orthorhombic Al₃InAs₃P in Amm2, +4.5% shear deformation between [100] and [001]; DFT (r2SCAN); onset energy of strong light absorption (abs. coeff. 10/μm): 2.807 eV; optical reflectance for 589 nm light: 30.11 %; n(589 nm): 3.430; extinction coefficient k at 589 nm: 0.074; n(193 nm): 1.465; extinction coefficient k at 193 nm: 2.663
hexagonal thallous fluoride (TlF) in P6₃/mmc; r²SCAN+rVV10; ρ_calc: 7.408 g/cc; nearest-neighbor distance averaged over all atoms: 2.639 angstrom; a: 4.571 angstrom; unit-cell edge length c: 5.535 angstrom; shortest interatomic distance involving Tl: 2.639 angstrom; vs lab value: TlF (Pbcm): density 8.2 g/cm³
trigonal Mg₅CaAs₄ in P3̄m1; DFT (LDA); formation energy: -0.81 eV per atom
Ru7Al3 in C2/m, at 2 GPa; DFT (r2SCAN); longest Ru–X distance (X = first-shell neighbor): 3.098 angstrom; relative change in volume ΔV/V0: -0.770 %
orthorhombic TaAuS₃ in Cmcm, external pressure of 16 GPa; OFR2; density of states within about 0.2 eV of the Fermi energy: 0.053 states/eV per atom
tetragonal Ni₂HfAs₂ in I4/mmm; DFT (LDA); V/N: 14.3 Å^3/atom
monoclinic Pb₇S₅Se₂ in C2/m, +1.5% biaxial strain parallel to (001); PET-MAD-S 1.6 (machine-learned potential); V/N: 28.0 Å^3/atom
orthorhombic GaCu₂Sr₂Ge₃ in Amm2; hybrid DFT (HSE06); density of states within about 0.2 eV of the Fermi energy: 0.340 states/eV per atom
monoclinic GaIn₂P₂As in Cm; DFT-PBEsol; B0: 67 GPa
Co2NiCuAl4 in Amm2; DFT-PBEsol; V/N: 11.8 Å^3/atom
rhombohedral PbB₂SnO₆ in R3̄; DFT-PBEsol; elastic modulus C33: 116.2 GPa; elastic modulus C44: 40.50 GPa; Poisson's ratio νH in the Hill approximation: 0.322; longitudinal sound velocity vl (polycrystalline): 5.466 km/s; S-wave velocity of the polycrystalline material: 2.804 km/s; Debye temperature ΘD from the average sound velocity: 407.2 K
tetragonal SnZnAu₂S₄ in I4̄2m; DFT-PBEsol; optical reflectance for 589 nm light: 25.44 %; n(589 nm): 2.874; extinction coefficient k at 589 nm: 0.641; n(193 nm): 2.165; extinction coefficient k at 193 nm: 1.736